DFT results

compound  space group  case  method  frequency of the most intense Raman mode in the 150–450 cm⁻¹ range [1/cm]  Raman scattering efficiency of the strongest peak in the 150–450 cm⁻¹ range [10⁻⁹ per cm and steradian]  Raman efficiency summed over all non-longitudinal modes between 150 and 450 cm⁻¹ [10⁻⁹ per cm and steradian]  area of the strongest Raman peak at 150–450 cm⁻¹ normalized to the total area above 50 cm⁻¹ (LO phonons omitted) [%]  highest zone-centre vibrational wavenumber neglecting the longitudinal-optical shift [1/cm]
demicheleite-(Cl) (BiSCl)  Pnma  window: 150 450  r2SCAN+rVV10  289  2461.8  5607.2  28  304